| formula | space group | system | functional | remark | net magnetic moment μ [μ_B/atom] | measured |
|---|---|---|---|---|---|---|
| K₃Mn₂O₂F₇ | C2/c, no. 15 | - | PBE+U | - | 0.4 | - |
| Fe₄CdB₄Pb | Cmmm, no. 65 | pressure: 4 GPa | DFT-PBE | - | 0.4 | - |
| TiCr3Se6 | R3 | - | DFT-PBEsol | - | 0.2 | - |
| Co (cobalt) | Fm-3m, no. 225 | - | optB88-vdW | - | 1.6 | saturation moment per atom 1.7 μB (fcc, bulk phase value) |
| Fe₅Ni₃ | Cmmm, no. 65 | - | DFT (LDA) | doubtful | 1.0 | Fe0.625Ni0.375 (alloy): saturation moment per atom 1.914 μB (2 K, mean moment, mainly fcc) |
| CoNiAl | I4mm, no. 107 | uniaxially strained by +3% along [110] | DFT-PBE | - | 0.4 | - |
| FeZrF₆ | Fm-3m, no. 225 | - | DFT-PBEsol | - | 0.5 | - |
| CuZnCl₄ | P-4m2, no. 115 | - | PBE+D3(BJ) | - | 0.1 | - |
| MnFePdNi | Pmmm, no. 47 | - | WC | - | 1.8 | - |
| RuCo | P3m1, no. 156 | uniaxially strained by +0.8% along [0001] | DFT-PBEsol | - | 0.6 | - |
| NaKCoF₄ | I4mm, no. 107 | at the lattice parameters of NaKMnF₄ | vdW-DF | - | 0.4 | - |
| Cs2Na2VO4 | C2/m | - | PBE+U | - | 0.1 | - |
| CdBeV₄O₈ | F-43m, no. 216 | - | DFT (LDA) | - | 0.1 | - |
| CrMnV₂O₈ | C2/m, no. 12 | (001) biaxial strain, ε_∥ = +1%, ε_⊥ = 0 | DFT (LDA) | - | 0.6 | - |
| Co₃Pd | C2/m, no. 12 | - | WC | - | 1.4 | - |
| Tl3Cr2SbO6 | C2/m | - | PBE+U | - | 0.0 | - |